## Ca2AuBi in P4/mmm
r2SCAN+rVV10 results
nearest neighbours (Ca–Au): 3.26 Å
nearest neighbours (Ca–Bi): 3.26 Å

## AlSi2Te6 in C2/c
r2SCAN+rVV10 results
nearest neighbours (Si–Te): 2.50 Å
nearest neighbours (Al–Te): 2.74 Å

## antiperovskite Mn3RhN
r2SCAN results
nearest neighbours (Mn–N): 1.96 Å
nearest neighbours (Mn–Rh): 2.78 Å

## Zr2PtCu in P21/m
r2SCAN results
nearest neighbours (Pt–Cu): 2.72 Å
nearest neighbours (Zr–Cu): 2.77 Å
nearest neighbours (Zr–Pt): 2.77 Å

## TiSn(BO3)2 in R-3
r2SCAN results
nearest neighbours (B–O): 1.37 Å
nearest neighbours (Ti–O): 1.96 Å
nearest neighbours (Sn–O): 2.53 Å

## Y6RhPt5 in Immm
r2SCAN results
nearest neighbours (Y–Pt): 2.95 Å
nearest neighbours (Y–Rh): 3.00 Å

## Pd6In5Ga in Cmmm
r2SCAN results
nearest neighbours (Pd–Ga): 2.64 Å
nearest neighbours (Pd–In): 2.71 Å

## Fr2RbGdF6 in Fm-3m
r2SCAN results
nearest neighbours (Gd–F): 2.21 Å
nearest neighbours (Rb–F): 2.68 Å
nearest neighbours (Fr–F): 3.47 Å

## Cs2CuPuBr6 in C2/m
r2SCAN+U results
nearest neighbours (Cu–Br): 2.33 Å
nearest neighbours (Pu–Br): 2.86 Å
nearest neighbours (Cs–Br): 3.77 Å

## FrAuPo2 in P4/mbm
r2SCAN+rVV10 results
nearest neighbours (Au–Po): 2.76 Å
nearest neighbours (Fr–Po): 4.00 Å

## MgRh2Cu in P4/mmm
r2SCAN results
nearest neighbours (Mg–Rh): 2.60 Å
nearest neighbours (Rh–Cu): 2.60 Å

## NaTlGaBr3 in P21/m
r2SCAN+rVV10 results
nearest neighbours (Ga–Br): 2.57 Å
nearest neighbours (Na–Br): 2.86 Å
nearest neighbours (Tl–Br): 3.17 Å